[HSE06 on r²SCAN+rVV10 geometries] the 180° domain wall on (010) in polar orthorhombic (Pca21) Hf0.750Ti0.250O2, with the tetragonal pattern reversed and the polar layers in register, which is locally Pbca, one random arrangement of 168 sites (remark: not checked against measurements): domain wall energy density = 23 mJ/m²